Simulation summary

crystal  space group  case  theory  remark  specific surface energy [J m-2]
cesium triiodide  Pnma, No. 62  (001) surface plane, 10.5 Å film  GGA-PBE  -  0.1
Mo2Co2NiSi4  P3m1  (11-20) surface, 5.6 Å film  PET-OMat-S (machine-learned potential)  -  1.7
CoNiGeSi  Pmn21, No. 31  (010) surface plane, 10.5 Å film  GGA-PBE  doubtful: it includes the strain energy of another functional's geometry  2.0
Hf2ZrCN  R3m  (11-20) surface, 9.7 Å film  SevenNet-0 (machine-learned potential)  -  2.0
FeB-type titanium monosilicide  -  (100) surface plane, 13.1 Å film  r²SCAN  doubtful: it includes the strain energy of another functional's geometry  2.4
Ga2PAs  P3m1  (11-20) surface, 7.8 Å film  revPBE  -  0.4
L11 NiCu  -  (10-10) surface plane, 3.6 Å film  GGA-PBEsol  -  2.3
InBi  P4/nmm  (001) surface, 9.8 Å film  revPBE  doubtful: it includes the strain energy of another functional's geometry  0.1
titanium digermanide  Immm, No. 71  (010) surface plane, 5.3 Å film  optB86b-vdW  doubtful: it includes the strain energy of another functional's geometry  1.6
HfPdSi  Pnma, No. 62  (010) surface plane, 7.8 Å film  GGA-PBEsol  doubtful: it includes the strain energy of another functional's geometry  2.5
CaFe2PAs  I4mm  (100) surface, 7.7 Å film  GGA-PBE  doubtful: it includes the strain energy of another functional's geometry  1.8
orthorhombic lanthanum titanium trioxide  -  (001) surface plane, 5.5 Å film  GGA-PBE  doubtful: it includes the strain energy of another functional's geometry  1.1
InAlAsSb  R3m  (11-20) surface, 8.6 Å film  GGA-PBE  doubtful: it includes the strain energy of another functional's geometry  0.3
Li2AgSn  Fm-3m  (110) surface, 6.7 Å film  MACE-MPA-0 (machine-learned potential)  -  0.6
WMoSi4  Cmmm, No. 65  (100) surface plane, 4.6 Å film  MACE-MPA-0 (machine-learned potential)  -  2.0
BaPtSi3  I4mm, No. 107  (100) surface plane, 8.8 Å film  r2SCAN+rVV10  doubtful: it includes the strain energy of another functional's geometry  1.1